Calculated properties

Crystal  Symmetry  Case  Method  Remark  Ionization energy [eV]  experiment
BAlNP(112̄0) surface  R3m  thickness t = 6.3 Å  GGA-PBEsol  -  5.26  -
CuPt-ordered GaP₀.₅As₀.₅(112̄0) surface  R3m  thickness t = 9.7 Å  GGA-PBEsol  -  5.11  -
Sn2GeSeTe2  P3m1  (11-20) surface, 4.3 Å film  revTPSS  -  4.68  -
GeSiO4  Cmmm  (010) surface, 15.3 Å film  GGA-PBEsol  -  7.71  -
wurtzite ZnS  P63mc  (10-10) surface, 13.1 Å film  r²SCAN  -  6.22  ZnS (phase not stated): ionisation energy = 7.5 eV
rutile HfO₂(0 0 1) surface  P4₂/mnm  thickness t = 8.1 Å  GGA-PBE  -  5.21  -
AlGaTe2  -  sheet  HSE06@PBE  -  5.29  -
ordered Sb₂Se₀.₅Te₂.₅(0 1 0) surface  Cm  thickness t = 8.5 Å  GGA-PBE  -  4.95  -
Sb₂Te₃  R3̄m  2D sheet, 1 monolayer  PBE+D3(BJ)  -  4.88  -
BiSbSeTe2  R3m  sheet, 1 layer  optB88-vdW  doubtful  5.21  -
AlIn₅N₆(101̄0) surface  P31m  thickness t = 10.5 Å  GGA-PBE  -  5.33  -
monoclinic ZrO2  P21/c  (001) surface, 7.8 Å film  HSE06@PBE  -  8.38  -